Computed values

Crystal	Case	Method	Remark	Result
isolated slab with 4 metal-atom layers built from bulk P42/nmc ZrO₂ in the (110) orientation	reference cell for hkl: 3.6 × 3.6 × 5.2 Å, adsorbate loading per face: 2 H₂O per 26 Å²	r2SCAN+rVV10	this method missed its lab check	surface energy (mean of both faces, relative to the crystal and free H2O at 0 K) -0.2 J/m²
free-standing HfO₂ slab (parent phase: non-polar orthorhombic Pbcn, orientation: (100), cation layers: 6)	Miller indices referred to a 4.9 × 5.7 × 5.2 Å cell, NH substituted for O, 1 per 30 Å² surface cell on each side	r2SCAN on r2SCAN+rVV10 geometries	not checked against measurements	surface energy (mean of both faces, relative to the crystal and free NH3 and H2O at 0 K) 2.9 J/m²; excess energy over the bulk monoclinic (P21/c) polymorph and free NH₃ and H₂O molecules at 0 K 973.5 meV per cation; E_rel of the parent crystal (reference: bulk monoclinic P21/c) 92.7 meV per cation; E_sub per O replaced by NH (referenced to the clean slab, NH₃ consumed, H₂O formed, negative if favored) 1.362 eV
free-standing (011) slab of monoclinic (P21/c) Hf₀.₅Zr₀.₅O₂ with 8 cation layers	ordering: alternating Hf/Zr planes, surface substitution: O → 2 F, substitutions per face per cell: 2, cell area: 38 Å²	PBEsol on r2SCAN+rVV10 geometries	not checked against measurements	surface energy (mean of both faces, relative to the crystal and free HF and H2O at 0 K) -0.4 J/m²; excess energy over the bulk monoclinic (P21/c) polymorph and free HF and H₂O molecules at 0 K -125.4 meV per cation; energy of the exchange reaction between the bare film and HF, evolving H₂O, per O replaced by 2 F (negative if exothermic) -2.330 eV; size of the vacuum-level shift from one face to the other 0.00 eV